First-principles data

Within r²SCAN, without spin-orbit coupling, over all directions, yttrium zirconate pyrochlore is found to have a conduction-band effective mass of 0.82 mₑ.

magnesium selenate (MgSeO4) (space group Imma) was studied in r²SCAN, without spin-orbit coupling, over all directions, where its conduction-band effective mass equals 0.48 mₑ.

CdZnSe2 (space group I-42d) (carriers: both) was studied in HSE06 with spin-orbit coupling where it matters, where its conduction-band effective mass equals 0.13 mₑ.

Within r²SCAN+rVV10, without spin-orbit coupling, CsKS (space group F-43m) is found to have a conduction-band effective mass of 0.35 mₑ.